Q: What does r2SCAN on HSE06 geometries give for molybdenum replacing silicon in 4H-silicon carbide (4H polytype, charge -1, spin 3/2, on the quasi-cubic site of Si, about Cs symmetry, nucleus: Si with 4 C at 1.83 to 1.89 Å, 3.12 Å from the atom with the most spin, mean of 2 alike) (remark: the isotropic part lacks core polarization)?
A: The Fermi-contact hyperfine coupling a for silicon-29 is -14.4 MHz and the anisotropic part b of the silicon-29 hyperfine interaction (where A∥ = a + 2b) is -0.91 MHz.

Task: estimate the r2SCAN on HSE06 geometries result for a substitutional selenium dopant neighboring hydrogen in an interstitial position in Si (silicon) (charge 0, spin 1/2, about C3v symmetry, nucleus: Si with 3 Si at 2.34 to 2.35 Å and 1 Se at 2.45 Å, with the most spin, mean of 3 alike) (remark: the cell is far too small for this state; the isotropic part lacks core polarization).
Answer: Fermi-contact hyperfine coupling a for silicon-29 -27.2 MHz and anisotropic part b of the silicon-29 hyperfine interaction (where A∥ = a + 2b) -8.29 MHz